Simulation summary

compound  symmetry  method  remark  ΔH_mix relative to Ba3W2O9 (R-3m) and Sr3W2O9 (R-3m) [meV per atom]
rhombohedral BaSr2W2O9  R3m  r²SCAN  doubtful: the cell and its end members may not have kept one structure  3.670
rhombohedral Ba2SrW2O9  R-3m  M06-SX  doubtful: it includes the strain energy of another functional's geometry  -8.271